compound  symmetry  system  method  remark  result
AlIr  Pm-3m, #221  free-standing (110) slab, 1.91 nm thick,, 9 atomic layers  r²SCAN  -  relaxed interlayer spacing (layers 1 and 2 from the top) 2.144 Å; relaxed interlayer spacing (layers 2 and 3 from the top) 2.113 Å; relaxed interlayer spacing (layers 3 and 4 from the top) 2.113 Å
gas-phase ion-pair process e⁻ + Cu(O2CH)2 → Cu(O2CH)⁺ + O2CH⁻ + e⁻  -  -  PBE0-D3(BJ)//ωB97X-D3(BJ)  not checked against measurements  thermochemical threshold energy at 0 K 9.02 eV
H diffusion into the Ni/Si-terminated NiSi(111) surface  -  axes b < a < c, 1.3 H atoms/nm², from its most stable site up to 2.15 Å deep to that 2.15 to 4.3 Å deep  r2SCAN+rVV10 on rescaled rev-vdW-DF2 geometries  not checked against measurements  overall barrier (without zero-point energy) 0.37 eV
OH-terminated amorphous TiO2 (4.1 OH nm⁻²)  -  reaction C5H13O3Si* + H2 → C5H14O3Si + H* at a full inhibitor layer of trimethoxy(propyl)silane (bound by Si(nPr)(OMe)3 + H* → SiC5H13O2* + CH4O; 2.0 per nm²), 1.46 nm² cell, gas at 10 Pa  transition-state theory on rev-vdW-DF2//r2SCAN+rVV10  r2SCAN+rVV10 missed its lab check on layers' densities and losses; one patch of a glass that a learned potential made; with estimated vibrations  Arrhenius activation energy of the reaction from the adsorbed state (250 °C) 1.86 eV; log10 of the rate constant of the reaction from the adsorbed state in s⁻¹ (250 °C) -6.7; log10 of the reverse rate constant in s⁻¹ (250 °C) 12.0; log10 of the reaction probability per collision (250 °C) -21.2